DFT results

Compound; Case; Method; Remark; Core-level F 1s binding-energy shift (relative to F bonded to C in gaseous CF3COOH) [eV]
clean monoclinic HfO2(-111) surface; "F atom (bonded to C; one of 3 alike) of intact adsorbed CF3COOH, surface coverage 0.76 nm⁻²"; HSE06 ΔSCF on r2SCAN+rVV10 geometries; "not checked against measurements; at best metastable, as a reacted form is lower; a bond of the surface opens"; -1.73